Computed values

At the GGA-PBEsol level, randomly placed Hf vacancies in Hf2Si (I4/mcm) (6.2 per 100 lattice sites, or 9% of the Hf sites) (remark: not fully relaxed) shows a minimum Si–Si nearest-neighbor distance of 2.48 angstrom, a d_min(Si–Hf) of 2.64 angstrom and a minimum Hf–Hf nearest-neighbor distance of 2.85 angstrom.